Simulation summary

HSE06 predicts that the (010) surface of Ba<sub>2</sub>CaIn<sub>2</sub>Sb<sub>4</sub> (C2/m, No. 12) (thickness t = 7.7 Å) (remark: doubtful: it includes the strain energy of another functional's geometry) has a surface energy per unit area of 0.54 J/m^2.